Q: What does DFT (r2SCAN) give for an O atom (bonded to 1 In, 1 Ga and 2 Zn; 2.99 Å from the defect) at an O vacancy holding one H (charge -1; as H on metal; the missing O was bonded to 1 Ga and 3 Zn; nearest metals Zn at 2.0 Å, Ga at 2.0 Å, In at 2.1 Å, Zn at 2.8 Å and Ga at 2.9 Å) in a-InGaZnO4 cooled at a rate of 3 × 10¹² K/s (remark: such values missed their lab check; a learned potential made the glass; metals trap two of the electrons, and in HSE06 such forms are almost never as stable as charge +1)?
A: The electric quadrupole coupling constant C_Q of the O-17 nucleus is -1.79 MHz and the ηQ is 0.81.

Task: estimate the HSE06 on r2SCAN geometries result for an O atom (bonded to 1 In, 1 Ga and 2 Zn; 3.80 Å from the defect) at an O vacancy holding one H (charge -1; as H on metal; the missing O was bonded to 1 Ga and 2 Zn; nearest metals Ga at 1.5 Å, Zn at 1.7 Å, Zn at 1.8 Å, Zn at 2.7 Å and Ga at 3.3 Å) in amorphous mixed oxide of indium, gallium and zinc in the atomic proportions 1:3:6 (remark: such values missed their lab check; a learned potential made the glass; metals trap two of the electrons, and in HSE06 such forms are almost never as stable as charge +1; the sign means little, as η is near 1).
Answer: electric quadrupole coupling constant C_Q of the O-17 nucleus 2.97 MHz

Task: estimate the HSE06 on r2SCAN geometries result for an O atom (bonded to 4 In; 3.29 Å from the defect) at an O vacancy holding one H (charge +1; as H on metal; the missing O was bonded to 4 In; nearest metals In at 1.8 Å, In at 2.6 Å, In at 2.6 Å, In at 3.6 Å and In at 3.6 Å) in glassy In2O3 (remark: such values missed their lab check; a learned potential made the glass; includes a lasting rearrangement of the glass).
Answer: electric quadrupole coupling constant C_Q of the O-17 nucleus 2.29 MHz

Task: estimate the DFT (r2SCAN) result for an O atom (bonded to 3 In and 1 Zn; 3.03 Å from the defect) at an O vacancy holding one H (charge -1; as H on metal; the missing O was bonded to 2 In and 2 Ga; nearest metals In at 1.5 Å, Zn at 1.7 Å, In at 2.3 Å, Ga at 2.8 Å and Ga at 3.7 Å) in amorphous mixed oxide of indium, gallium and zinc in the atomic proportions 4:2:3 (remark: such values missed their lab check; a learned potential made the glass; metals trap two of the electrons, and in HSE06 such forms are almost never as stable as charge +1; the sign means little, as η is near 1).
Answer: electric quadrupole coupling constant C_Q of the O-17 nucleus -1.77 MHz and ηQ 0.93